Calculated properties

Formula; Case; Method; Remark; Most stable defect charge state with the Fermi energy at the amorphous ZrO₂ valence-band edge [e]; Stable charge state at the CBM of amorphous ZrO₂ [e]
interstitial H near the interface of amorphous ZrO2 on amorphous Al2O3; 4.7 Å into the amorphous Al2O3 from interface 2, bonded to 1 O at charge +1, bonded to 2 Al at charge -1; HISS; "one site in one model; shallow levels aren't counted; its depth differs with its charge"; 1; -1